Simulation summary

| compound | space group | case | functional | density of states within about 0.2 eV of the Fermi energy [states/eV per atom] | strain energy [meV/atom] | mean biaxial stress (tension positive) [GPa] |
|---|---|---|---|---|---|---|
| epsilon-TaN | P6̄2m | +0.8% biaxial strain in the (0001) plane | DFT-r2SCAN | 0.087 | 3.190 | 5.586 |